Compound & Space group & Case & Theory & Remark & Result & observed \\
\hline
FeCoPtNi$_{9}$ & P3m1 & - & DFT (PBE) & - & total magnetic moment per atom 0.88 μB per atom & - \\
AlSc$_{4}$N$_{5}$ & I4/m & (100) face, 13.9-Å-thick slab & DFT (PBEsol) & - & valence band maximum below the vacuum level 3.70 eV & - \\
Ta$_{3}$Ge$_{4}$Si$_{2}$ & C2 & - & optB86b-vdW & - & calculated band-gap energy 0.00 eV & - \\
TaMoC$_{2}$ & P-6m2 & neutral hydrogen at an interstitial site (H$_\text{i}$), relative to the pure elements, supercell of 36 atoms & optB88-vdW & doubtful: it includes the strain energy of another functional's geometry & defect formation energy -0.20 eV & - \\
AgCuSn & I4/mmm & (001) face, 13.3-Å-thick slab & r2SCAN meta-GGA & doubtful: it includes the strain energy of another functional's geometry & E$_{surf}$ 0.80 J m-2 & - \\
SbVSe$_{4}$ & Imma & - & DFT (PBEsol) & - & formation energy -0.42 eV/atom & - \\
beta-Si$_{3}$N$_{4}$ & P6$_{3}$/m & (0001) face, 5.8-Å-thick slab & PET-OMat-S (machine-learned potential) & - & E$_{surf}$ 2.61 J m-2 & Si3N4 (phase not stated): mean surface energy 1.8 J/m² (clean powder surface) \\
Bi4TeS5 & - & sheet & PBE+rVV10L & doubtful: it includes the strain energy of another functional's geometry & mixing energy relative to isostructural Bi$_{2}$Te$_{3}$ and Bi$_{2}$S$_{3}$ sheets 49.01 meV atom⁻¹ & - \\
Al$_{2}$NP & R3m & (11-20) face, 8.7-Å-thick slab & MACE-MPA-0 (machine-learned potential) & - & E$_{surf}$ 0.62 J m-2 & - \\
InPbTe$_{2}$ & R-3m & chlorine dopant on a tellurium site (Cl$_\text{Te}$), doped with 12.5% chlorine & DFT (PBE) & - & electronic density of states near the Fermi level (within about 0.4 eV) 0.434 states/eV per atom & - \\
ε-GaTe & P-6m2 & 2D sheet, 1 ML & PBE+rVV10L & - & electron affinity 3.84 eV & - \\
WMoC & P3m1 & (11-20) surface, 6.1 Å film & DFT (PBEsol) & - & electronic density of states near the Fermi level (within about 0.2 eV) 0.808 states/eV per atom & - \\